First-principles data

DFT (r2SCAN) predicts that vanadium monoxide (VO) (space group Pmmn, no. 59) has a highest magnetic moment on any atom of 2.05 Bohr magnetons, a magnetisation μ_0M of 0.00 T and an E(lowest non-FM order) − E(FM) of -451 meV per magnetic atom.
hybrid DFT (HSE06) gives W8TaKSe6S12 (space group P63/mmc, no. 194) a computed VBM–CBM gap of 2.1 eV.
r²SCAN+rVV10 gives a (021)-oriented surface of ThCs2Cl4F2 (space group C2/m, no. 12) (remark: perhaps lowered by a distortion) a surface formation energy of 0.2 J/m^2.
DFT (r2SCAN) predicts that NiY3Te2 (space group C2/m, no. 12) has an atomic volume of 27 A^3/atom.